| Compound | Symmetry | System | Functional | Remark | Result |
|---|---|---|---|---|---|
| wurtzite zinc telluride | P6_3mc, #186 | Sc_Zn center, substituted fraction x = 1/18 | LDA | doubtful: the moment doesn't fit the electron count, so bands are partly filled on this k-mesh | net spin moment of the cell 0.702 μB; largest spin moment on one atom 0.435 μB |
| TiV2Se6 (titanium vanadium selenide) | - | Ti_V^{0} center in a sheet, calculated in a cell of 27 atoms | HISS | doubtful | net spin moment of the cell 6.998 μB |
| RuRhCo intermetallic | P3m1, #156 | Pd_Rh center, substituted fraction x = 1/9 | BEEF-vdW | doubtful | net spin moment of the cell 14.8 μB |
| KMg2Cd2As3 (potassium magnesium cadmium arsenide) | R-3m, #166 | Va_As^{0} center (4-fold site), calculated in a cell of 32 atoms | HSEsol | doubtful | net spin moment of the cell 0.500 μB; largest spin moment on one atom 0.043 μB |
| C40 chromium disilicide | P6_222, #180 | Zn_Si center, substituted fraction x = 1/18 | PBEsol | doubtful: the moment doesn't fit the electron count, so bands are partly filled on this k-mesh | net spin moment of the cell 0.536 μB; largest spin moment on one atom 0.073 μB |
| Zr3GeO8 | Fmm2 | H substituting for O (4-fold site), 1 in 16 | PBEsol | - | net spin moment of the cell 1 μB; largest spin moment on one atom 0.222 μB |
| Ba3W2O9 (barium tungsten oxide) | R-3c, #167 | Cs_Ba center, substituted fraction x = 1/6 | SOGGA | - | net spin moment of the cell 0.998 μB; largest spin moment on one atom 0.528 μB |
| B-niobia | - | Ga_Nb center, substituted fraction x = 1/8 | r2SCAN | - | net spin moment of the cell 2 μB; largest spin moment on one atom 0.787 μB |
| orthorhombic lanthanum tantalate | - | Pd_Ta center, dopant: Pd, 12.5% | PBEsol | - | net spin moment of the cell 1 μB |
| ordered Ga0.25Al0.75N | Cc, #9 | Va_Al^{0} center (site 2 of 3), calculated in a cell of 32 atoms | PBEsol | doubtful: the cell isn't fully relaxed | net spin moment of the cell 1 μB; largest spin moment on one atom 0.491 μB |
| hexagonal CoMnGe | P6_3/mmc, #194 | Au_Co center, substituted fraction x = 1/12 | r2SCAN+rVV10 | doubtful | net spin moment of the cell 51.55 μB |
| CsZn4P2As | P4/mmm | neutral P vacancy, 32-atom cell | PBEsol | doubtful: the moment doesn't fit the electron count, so bands are partly filled on this k-mesh | net spin moment of the cell 0.778 μB; largest spin moment on one atom 0.052 μB |